Compound & Space group & Case & Theory & Calculated smallest direct gap [eV] & lab value \\
\hline
zinc-blende beryllium selenide & - & under biaxial strain of +3% in the (001) plane, other dimensions fixed & HSE06 & 4.815 & unstrained BeSe (zincblende, F-43m): smallest direct gap = 5.5 eV (direct gap at zone centre) \\
trigonal magnesium cadmium zinc telluride MgCd$_2$Zn$_3$Te$_6$ & P3m1, No. 156 & - & LDA & 0.853 & - \\